Calculated properties

HSE06 gives ordered MgSb0.5As1.5 (Cmc21) a m_e* of 0.37 m_0.

r²SCAN gives ilmenite-type NbLiO3 (+0.75% uniaxial strain along [1-100]) (remark: doubtful) a m_e* of 2.60 m_0.

r2SCAN+D3(BJ) gives ordered Hf0.25Zr0.75Se3 (Cm) (-3% uniaxial strain along [010]) a m_e* of 0.42 m_0.

GGA-PBEsol predicts that In2MgS4 (R-3m) has a m_e* of 0.18 m_0.

GGA-PBEsol predicts that ordered BaYO2I0.5Br0.5 (P4mm) has a m_e* of 0.55 m_0.

TM predicts that AlCsAsH (P3m1) (+2.4% biaxial strain in the (0001) plane) has a m_e* of 0.19 m_0.

HSE06 predicts that Pb4Mg2Se5Te (P-3m1) has a m_e* of 0.25 m_0.

HSE06+D3 gives C7H9NO2S (P1) (remark: doubtful) a m_e* of 2.53 m_0.